First-principles data

compound & space group & case & method & remark & result \\
\hline
Ag/Ag(2 ML)/W(110) (single adatom, pseudomorphic film) & - & - & transition-state theory on RPBE with r2SCAN+rVV10's prefactor & not checked against measurements; a lower route may have been missed; probably depends on the cell's size; the added element's arrangement is assumed; only a scale, as the barrier is under 3 kT & jump rate per path along the easiest diffusion direction at 250 °C 1.3e+11 s⁻¹; jump rate per path along the easiest diffusion direction at 400 °C 2.4e+11 s⁻¹ \\
Al$_{0.25}$Ga$_{0.75}$N(0001) with co-adsorbed H on surrounding sites & - & reaction Mg(C5H5)2(g) + NH2* → NH(MgC5H5)* + C5H6(g) (exchange with a surface group; the two bonds swap partners) at a surface Ga atom, 0.75 ML H coverage, H on an adjacent Ga, 1.04 nm² surface cell & r2SCAN+rVV10 & one random arrangement of the alloy; the saddle covers only a later part of the step; the surface rearranged as it relaxed & net Bader charge of the reacting N atom at the saddle point -1.57 e; net Bader charge of the reacting H atom at the saddle point 0.27 e; net Bader charge of the reacting Mg atom at the saddle point 1.71 e \\
amorphous multicomponent oxide with In, Ga and Zn cations in a mole ratio of 1:1:2 & - & Ga atom (bonded to 4 O at 1.81 to 1.93 Å), quenched structure 3, no defects & r2SCAN with semicore states & such values missed their lab check; a learned potential made the glass & C_Q(⁷¹Ga) 21.6 MHz \\
+2 charge state of the peroxide created when holes self-trap in amorphous 1:4:1 In-Ga-Zn oxide & - & in the few-Å vicinity of a VBM O atom, initially threefold coordinated (Ga 1.82 Å, Ga 1.91 Å, In 2.10 Å) & HSE & a learned potential made the glass; not checked against measurements, and a related check on crystals missed; one site in one model; includes a lasting rearrangement of the glass & trap depth E$_{c}$ − E$_{t}$ (2+/0) 1.95 eV; trap level E$_{t}$ − E$_{v}$ (2+/0) 1.07 eV \\
0.25 ML O(fcc)/Ir(111)-(2×2) & - & Al atom (bonded to 3 C, and to O of the surface) of intact adsorbed AlEt3, coverage = 0.98/nm2 & r2SCAN+rVV10 & at best metastable, as a reacted form is lower & Al-C bond distance 2.00 angstrom; d(Al–O_surf) 1.86 angstrom; height above the topmost non-hydrogen atom of the adsorbate-free surface 1.9 angstrom \\
amorphous In-Ga-Zn oxide (In:Ga:Zn = 5:1:6) & - & H atom (neighbours Zn at 1.75 Å (which has 3 O), Zn at 1.80 Å (4 O); nearest O at 2.55 and 2.75 Å) at interstitial H (charge -1; as H on metal; nearest metals Zn at 1.7 Å, Zn at 1.8 Å, Zn at 2.7 Å, Zn at 3.1 Å and Zn at 3.2 Å) & HSE06 on r2SCAN geometries & such values missed their lab check, which had only other elements; a learned potential made the glass; usually not the lowest form at this charge; the sign means little, as η is near 1 & ²H QCC (C_Q) -0.033 MHz; electric field gradient asymmetry parameter 0.95 \\
amorphous phase of MgSiO$_{3}$ & - & reaction Si-O + NH3 → Si-NH2 + H-O of one molecule with one Si-O bond, for one representative 1.63 Å Si–O bond, attacked Si coordinated by 4 O, leaving O by 2 Si, Si–O–Si angle 125° & transition-state theory on r2SCAN+rVV10 & not checked against measurements; a learned potential made the glass; other bonds change too; the search is unsure in glasses with a metal; rough, as the saddle's unstable mode wasn't resolved; no tunnelling or back reaction & log10 of the reaction rate per bond in s⁻¹ at 400 °C, in equilibrium with the gas at 1 bar -16.6; log10 of the reaction rate per bond in s⁻¹ at 900 °C, in equilibrium with the gas at 1 bar -7.4 \\
reaction Cu(acac)2* + H* → Cu(acac)* + Hacac* on Al-terminated θ-CuAl2(001) & - & Hacac: acetylacetone (enol), acac: acetylacetonate & harmonic transition-state theory on optB88-vdW//rev-vdW-DF2 & the same calculation in rev-vdW-DF2 missed its lab check on barriers; a bond is so stretched that an adsorbate may be little more than its pieces; the barrier may be far too high, as the path may not begin at the reactant's lowest pose & log10 of the forward reaction rate per site in s⁻¹ at unit coverages and 200 °C -10.0; log10 of the forward reaction rate per site in s⁻¹ at unit coverages and 300 °C -5.9; log10 of the forward reaction rate per site in s⁻¹ at unit coverages and 400 °C -3.0 \\
reaction in water in which HO$_{2}$⁻ retains its O–O bond while cleaving the Si–O bond of a Si(OSiH$_{3}$)F$_{2}$-OSiH$_{3}$ cluster used to model SiO$_{2}$ & - & explicit solvation by 3 further H2O, 1 mol dm⁻³ etchant, by an associative mechanism & LC-ωPBE-D3(BJ)/SMD//B3LYP-D4 & this method missed its lab check & ΔG(TS4) vs. separated reactants (Si–O cleavage, 25 °C) 13.8 kJ/mol; G$_{rel}$ of the product complex (25 °C, reference: infinitely separated reactants) -19.3 kJ/mol \\
a-Al$_{2}$O$_{3}$ with a surface OH coverage of 7.2 per nm² & - & reaction O-H* + Mo(cht)(CO)3 → O-Mo(CO)3(cht·H)* (Mo(cht)(CO)3 = tricarbonyl(cycloheptatriene)molybdenum), slab cell with a surface area of 1.11 nm² & r2SCAN+rVV10 & not checked against measurements; includes a surface proton's move; one patch of a glass that a learned potential made; the slab has a lower form & energy of the adsorbed products relative to the separated reactants, with surface annealing -0.49 eV \\
(0001)-oriented 4H-SiC whose topmost Si atoms each carry one OH & - & reaction O-H* + MoCl5 → O-MoCl4* + HCl, slab cell with a surface area of 0.98 nm² & HSE06-D3(BJ)//r2SCAN+rVV10 & not checked against measurements; on the hexagonally stacked one of this polytype's two terraces & final-state energy with products adsorbed, relative to reactants at infinite separation -0.74 eV; energy of the separated products relative to the separated reactants -0.41 eV; by-product desorption energy 0.33 eV \\
the reaction MoCl* → Mo* + Cl* on Si-terminated tetragonal MoSi2(112) precovered with 7.3 Si per nm² & - & 1.24 nm² cell & rev-vdW-DF2 & this method missed its lab check on clean surfaces' barriers; the saddle has no imaginary mode on a rigid slab; the surface itself rearranges; the layer rearranges into a higher form than its reference, and a lower one may exist; the search may have missed a lower arrangement of the layer & change in transition-state energy from the clean surface, with both energies relative to the gas -0.88 eV \\
an O vacancy in amorphous In-Ga-Zn oxide (In:Ga:Zn = 4:1:1) & - & 174-atom sample no. 7, Fermi level at the conduction band minimum, against ½O2 & HSE06 (relaxed in HSE06) & a learned potential made the glass; not checked against measurements & min. E$_{f}$ over sites (charge state +2) 1.81 eV \\
reaction Al(acac)(CH3)* → Al(acac)* + CH3* on Al/Co-terminated CoAl(110) & - & acac: acetylacetonate & harmonic transition-state theory on rev-vdW-DF2 & this method missed its lab check on barriers; the program warned about an electronic state & 200 °C forward rate constant, log10(k/s⁻¹) 8.2; 300 °C forward rate constant, log10(k/s⁻¹) 9.3; 400 °C forward rate constant, log10(k/s⁻¹) 10.1 \\
NiAl & Pm-3m & (5 -1 1) surface, unreconstructed, vicinal to Al-ended (100), second lowest-energy edge termination in PBEsol at midway chemical potentials, whose least coordinated atom is Al with 6 neighbours, stoichiometric & r2SCAN+rVV10 on rescaled PBEsol geometries & not checked against measurements & workfunction 4.02 eV \\
gas-phase dissociation ZnEt2(py) → ZnEt2 + pyridine & - & py: pyridine & PBE0-D3(BJ)//ωB97X-D3(BJ) & not checked against measurements & BDE(0 K) 0.40 eV \\
gas-phase dissociative electron attachment e⁻ + SnMe2Et → SnMe2⁻ + C2H5 & - & - & B2GP-PLYP-D3(BJ)//ωB97X-D3(BJ) & not checked against measurements & reaction threshold energy from thermochemistry at 0 K 0.71 eV \\
the gas-phase dissociative ionization e⁻ + IrCl(CO)2 → Ir(CO)2 + Cl⁺ + 2 e⁻ & - & - & ωB97M-V//ωB97X-D3(BJ) & not checked against measurements & reaction threshold energy from thermochemistry at 0 K 16.76 eV \\
layered hexagonal (held flat) AlN with Sc on 12.5% of the cation sites & - & stress-free, one quasi-random Al42Sc6N48 cell & r2SCAN+rVV10 & - & mean Al charge state from Bader partitioning, positive for electron loss 2.52 e; mean Sc charge state from Bader partitioning, positive for electron loss 1.88 e; mean N charge state from Bader partitioning, positive for electron loss -2.44 e \\
reactant complex of the gas-phase reaction Si(CH3)3(N(CH3)2) + cyclo[OSiH2OSiH2] → Si(CH3)3(OSiH2OSiH2N(CH3)2) & - & singlet; second reactant: a molecular model of a siloxane ring of two Si; surface modeled: silica & ωB97X-D3(BJ) & - & r_Si–N (bond cleaved in the reaction) 1.82 angstrom; MBO(Si–N) for the bond broken during the reaction 0.82; r_Si–O (bond cleaved in the reaction) 1.71 angstrom; MBO(Si–O) for the bond broken during the reaction 0.94; d(Si–O) for the bond formed by the reaction 3.04 angstrom; Mayer bond order of the Si–O bond formed in the reaction 0.03 \\
SiO$_{2}$ on (110)-oriented Si$_{0.75}$Ge$_{0.25}$ strained to match the silicon lattice & - & Si atom (bonded to 2 Si at 2.34 to 2.35 Å and 2 Ge at 2.38 to 2.39 Å; 6.7 Å into the Si0.75Ge0.25 from the interface) in a stack & HSE06 ΔSCF & atoms' shifts narrowly missed their lab check; one small model of the interface; the frozen core made Si's shifts 12% too large in test molecules & Si 2p BE shift (reference: mean peak position inside the Si$_{0.75}$Ge$_{0.25}$) 0.03 eV \\
Al & Fm$\bar{3}$m, #225 & Al-site Sb impurity at the edge dislocation (b = 1/2⟨110⟩), b = 1/2⟨110⟩, ξ ∥ ⟨112⟩, (111) glide plane, defect repeated periodically every 9.8 Å along the line & GGA-PBEsol & - & shortest bond length of Sb at the dislocation core 2.85 angstrom; Löwdin charge on Sb at the dislocation core 0.28 e; distance from the dislocation core center to the most stable site 1.7 angstrom; excess Voronoi cell volume at its preferred segregation site in the solute-free core 7.5 % \\
BN & F-43m & in tension along [110], other stresses relaxed & HSE06 on r2SCAN geometries & the same calculation in r2SCAN missed its lab check; in r2SCAN an instability sets in before the peak & ideal tensile strength estimated at the r2SCAN peak strain 94.5 GPa \\
cyclo[C(CH2CH3)(SiI3)CHCHCHCH] adsorbed on Si-terminated CoSi2(111) & - & - & r2SCAN+rVV10//rev-vdW-DF2 & the same calculation in rev-vdW-DF2 missed its lab check on binding energies & ΔG$_{ads}$ (harmonic approximation, 200 °C, 10 Pa) 0.63 eV; ΔG$_{ads}$ (harmonic approximation, 300 °C, 10 Pa) 0.93 eV; ΔG$_{ads}$ (harmonic approximation, 400 °C, 10 Pa) 1.22 eV \\